formula, case, functional, remark, result
a free-standing (010) film of 6 cation layers cut from monoclinic (P21/c) ZrO2, "at +1.5% biaxial strain, bare", r²SCAN+rVV10, not checked against measurements, mean bond length of O bound to 2 cations (at the surface) 2.00 Å; mean Bader charge of O bound to 2 cations (at the surface) -1.24 e; mean bond length of O bound to 4 cations (at the surface) 2.25 Å; mean Bader charge of O bound to 4 cations (at the surface) -1.38 e
isolated slab with 3 metal-atom layers built from bulk P21/c Hf0.5Zr0.5O2 in the (001) orientation, "Hf and Zr in alternate planes, bare", r²SCAN+rVV10, not checked against measurements; it may have no barrier to the lower form; only metastable, mean bond length of O bound to 2 cations (at the face with the lower vacuum level) 1.98 Å; mean Bader charge of O bound to 2 cations (at the face with the lower vacuum level) -1.23 e; mean bond length of O bound to 3 cations (at the face with the lower vacuum level) 2.15 Å; mean Bader charge of O bound to 3 cations (at the face with the lower vacuum level) -1.35 e; mean bond length of O bound to 4 cations (at the face with the lower vacuum level) 2.22 Å; mean Bader charge of O bound to 4 cations (at the face with the lower vacuum level) -1.37 e